When TaMoAs<sub>2</sub>(10-10) surface (P-3m1) (8.6 Å thick film) is calculated with MS-PBEl, the density of states within about 0.2 eV of the Fermi level is 0.761 states/eV per atom.
We ran HISS+SOC on HgSe(100) surface (Pmmn) (10.8 Å thick film) and found that its computed smallest direct gap is 1.474 eV. Experiment gives bulk HgSe (F-43m) a band gap of 0.0 eV (zero-gap material).